{"compound": "α-cristobalite SiO2(101) surface with a single-silanol density of 4.9 nm⁻²", "system": "reaction O-H* + W(NtBu)2(NMe2)2 → O-W(NtBu)2(NMe2)* + HNMe2 (first ligand exchange), cell cross-section 1.63 nm² parallel to the surface", "method": "transition-state theory on rev-vdW-DF2//r2SCAN+rVV10", "remark": "r2SCAN+rVV10 missed its lab check on barriers", "log10 of the rate constant of crossing the barrier in s⁻¹ (from the adsorbed state, 100 °C)": 11.9}
{"compound": "H-terminated Si(100)-(2×1) with one H per dimer atom", "system": "reaction Si-H* + Si2Cl6 → Si-Cl* + SiH(SiCl3)Cl2 (ligand's swap with surface hydrogen; SiCl3 = trichlorosilyl), calculated in a cell of 1.18 square nanometers", "method": "transition-state theory on r2SCAN+rVV10", "remark": "not checked against measurements", "log10 of the rate constant of crossing the barrier in s⁻¹ (from the adsorbed state, 300 °C)": -0.6, "log10 of the rate constant of crossing the barrier in s⁻¹ (from the adsorbed state, 400 °C)": 1.4}
{"compound": "otherwise hydrogen-terminated Si(001) 2x1 surface with rebonded SB-type steps", "system": "reaction GeH4(g) → GeH3* + H* (dissociative adsorption; GeH3 goes to the Ge atom and H to the Si atom) at two neighbouring rebonded atoms at a step's foot (bare Si and bare Ge), cell cross-section 4.73 nm² parallel to the surface", "method": "transition-state theory on r2SCAN+rVV10", "remark": "this method missed its lab check on barriers", "log10 of the rate constant of crossing the barrier in s⁻¹ (from the adsorbed state, 800 °C)": 11.7, "log10 of the rate constant of crossing the barrier in s⁻¹ (from the adsorbed state, 1000 °C)": 11.7}
{"compound": "clean InP(001)-2×4 with mixed dimers", "system": "reaction GaCl3(g) → GaCl2* + Cl* (dissociative adsorption; GaCl2 goes to the P atom and Cl to the In atom) at the two atoms of one dimer (bare In and bare P), 2.77 nm² cell", "method": "transition-state theory on HSE06-D3(BJ)//r2SCAN+rVV10", "remark": "r2SCAN+rVV10 missed its lab check on barriers; the saddle may be that of another motion", "log10 of the rate constant of crossing the barrier in s⁻¹ (from the adsorbed state, 400 °C)": 10.2, "log10 of the rate constant of crossing the barrier in s⁻¹ (from the adsorbed state, 550 °C)": 10.7, "log10 of the rate constant of crossing the barrier in s⁻¹ (from the adsorbed state, 700 °C)": 11.1}